At the Boltzmann equation in r2SCAN level, K6NaGeVO8 (P21) shows an off-diagonal share of the lattice thermal conductivity at 300 K from r2SCAN Boltzmann transport of 53.12 %, a ratio of maximum to minimum directional lattice thermal conductivity at 300 K from the Boltzmann transport equation with the r2SCAN functional of 1.37, a smallest principal value of the lattice thermal conductivity tensor at 300 K from the Boltzmann transport equation with r²SCAN of 0.62 W/(m·K), a mean fractional phonon linewidth at T = 300 K from r²SCAN Boltzmann transport calculations of 7.03 % and an avg. lattice thermal conductivity (LTC) at 300 K with the r2SCAN meta-GGA of 0.77 W/(m·K).

According to r2SCAN+rVV10, tetragonal In2BiTe4 (121) (I4/m) has a valence band maximum below the vacuum level of 4.61 eV.

At the r2SCAN+U+rVV10 level, trigonal V2B3N2F7 (P312) shows a formation energy from the elements of -2.52 eV per atom.

According to r2SCAN, trigonal Rh3Ga3InAu7O14 (P-3) has a formation energy from the elements of -1.01 eV per atom.

According to r2SCANh, monoclinic Al3In2As5 (C2) has a calculated band-gap energy of 2.05 eV.

At the PBEsol level, tetragonal Ir2PtO6 (P4_2/mnm) shows a K_0 of 281 GPa.

At the r2SCAN level, monoclinic Ti3ZnBi2Sr2O12 (20-1) (C2) shows a surface formation energy of 1.09 J/m^2.

According to r2SCAN, Ta2AuC (P63/mmc) has a K_0 of 232 GPa.

According to Meep, on r2SCAN with the gap of HSE06, rhombohedral strontium zinc oxysulfide (SrZnOS) (R3m) has a wire-grid polarizer extinction ratio at 193 nm of 39.2 dB and an optical transmission through the wire-grid polarizer (WGP) at 193 nm of 20 %.

At the r2SCAN+rVV10 level, orthorhombic BiMg3Sb5 (I2_12_12_1) shows a formation energy from the elements of -0.21 eV per atom.

At the r2SCAN level, orthorhombic Sn3Rh (Cmce) shows a ρ_calc of 8.71 g/cm3, a formation energy with respect to competing phases of 37 meV per atom, a cohesion energy of 4.07 eV per atom and a D(E_F) of 0.29 per eV per atom.

At the r2SCAN+rVV10 level, PbFCl-type CaBrF (P4/nmm) shows a ρ_calc of 3.89 g/cm3, a formation energy with respect to competing phases of -40 meV per atom and a cohesion energy of 4.85 eV per atom.

At the r2SCAN+DMFT at 600 K with no U on the anions and a fixed double counting level, trigonal GaFe3AsTe3 (P-3m1) (double counting: fixed, bands: r2scan, kelvin: 600, wavelength: 5000) shows a paramagnetic gap from the DMFT optics calculation of 0.0 eV, a DMFT reflectance at 5000 nm of 71 %, a DMFT absorption coefficient at 5000 nm of 15.7 per μm, a DMFT optical conductivity integrated up to 0.5 eV, normalized to the band-structure value of 77 %, a solar-weighted absorptance of a smooth, flat surface from dynamical mean-field theory of 57 % and a DMFT luminous transmittance of a 10 nm thick metallic film of 41 %.

According to r2SCAN+rVV10, orthorhombic Pa3C (011) (Immm) has a surface formation energy of 1.80 J/m^2.

According to Boltzmann equation in PET-MAD, on a structure that the potential relaxed and DFT didn't, orthorhombic yttrium borate (YBO3) (Cmcm) (temperature: 300) has a coherence (tunnelling) conductivity normalised to total κ_L at 300 K (BTE, MLIP force constants) of 5.42 %, a 4-phonon scattering normalised by total scattering for heat-transporting modes at 300 K (phonon Boltzmann equation, MLFF) of 4.4 %, a mean free path above which phonons carry half of the heat at 300 K (Boltzmann transport, machine-learned potential) of 40.4 nm, a MLIP lattice thermal conductivity in the a direction at 300 K from the phonon BTE of 5.79 W/(m·K), a lattice thermal conductivity κ_b at 300 K from BTE calculations with an ML potential of 6.52 W/(m·K) and a lattice thermal conductivity along the c axis at 300 K (BTE, MLIP) of 7.38 W/(m·K).

At the r2SCAN level, CdAu2SnS4 (C2/m) shows a magnetization M of 0.00 μB per atom.

According to r2SCAN+rVV10, TlV3O9 (C2/m) has a volume per atom of 12.0 A^3/atom.

At the r2SCAN level, CaAu (Cmcm) shows a principal plasma energy ratio ħω_p,mid/ħω_p,max of 0.74, a fraction of incident solar radiation absorbed by a flat surface of 39 %, a visible light transmittance of a film 10 nm thick of 52 %, a −ε_1/ε_2 at 633 nm of 0.85, a 633 nm reflectivity of 62 % and a reflectance difference between polarizations at 633 nm of 24 points.

According to HSE06, half-Heusler RhThSb has a calculated E_g (direct) of 1.65 eV.

At the r2SCAN+DMFT at 600 K with no U on the anions, paramagnetic, from the conductivity under 0.5 eV level, tetragonal Ti4N4F (I4/mmm) (double counting: following, bands: r2scan, kelvin: 600, wavelength: 633) shows a plasma energy from the DMFT conductivity integrated up to 0.5 eV of 4.92 eV.

At the PBEsol level, Lu5Zr2TiN8 (C2/m) (wavelength: 555, thickness: 200) shows a minimum plasma frequency over polarization directions of 5.36 eV, a principal plasma energy ratio ħω_p,mid/ħω_p,max of 1, a transparency bandwidth above the lowest plasmon energy of 0.00 eV, a 555 nm reflectivity of 23 %, a −ε_1/ε_2 at 555 nm of 0.00 and a CIE L* of 53.

At the r2SCAN+rVV10 level, monoclinic Mg2Sr2Sb3 (C2/m) shows a formation energy from the elements of -0.98 eV per atom.

According to r2SCAN, tetragonal Fe2CaBaN2 (P-4m2) has a calculated band-gap energy of 0.00 eV.

According to r2SCAN, rhombohedral La2BaSi2O8 (R-3) has a volume per atom of 13.5 A^3/atom.

According to r2SCAN, orthorhombic Pd2V (Immm) has a K_0 of 178 GPa.

According to HSE06, monoclinic Ga6CsSb7 (P2_1) has a calculated band-gap energy of 1.01 eV.

According to r2SCAN, zircon-type tantalum borate has a frequency shift per unit pressure of the highest Gamma-point phonon of 4.46 cm⁻¹ per GPa, a mode Grüneisen parameter of the highest-frequency zone-center phonon of 1.31, a dω/dP of the highest Raman-active mode of 4.46 cm⁻¹ per GPa, a lowest Grüneisen coefficient of Brillouin-zone-centre vibrations with frequencies exceeding 50 cm⁻¹ of -4.50, a bulk modulus under hydrostatic pressure of 295 GPa and a frequency of the highest optical mode at q = 0 neglecting LO–TO splitting of 1004 cm-1.

At the r2SCAN level, rhombohedral Zr2CN (R-3m) (spin-orbit: if heavy) shows a ρ_ph(300 K) along the best-conducting direction (r2SCAN, SOC-corrected where applicable) of 12.59 micro-ohm cm, a resistivity anisotropy ρ_max/ρ_min (r2SCAN, with any spin-orbit correction) of 1.04, a Ziman resistivity ρ_e-ph at T = 77 K of 0.80 micro-ohm cm, a d ln ρ_e-ph/dT at T = 300 K (r2SCAN, SOC-corrected where applicable) of 0.475 % per K, a τ_Drude (300 K, r2SCAN, SOC-corrected where applicable) of 8.9 fs and a plasma frequency (r2SCAN, with any SOC correction) of 6.55 eV.

According to r2SCAN+U, BeCoAlO4 (P4122) has a formation energy from the elements of -2.51 eV per atom.

According to r2SCAN, triclinic V11Ti2Ga11O48 (P1) has a calculated band-gap energy of 2.28 eV.

At the r2SCAN level, Li2C6H2O4·2H2O (C2/m) shows a formation energy from the elements of -0.91 eV per atom.

At the r2SCAN+rVV10 level, Sr6Ca2YO9 (R-3) shows a K_0 of 108 GPa.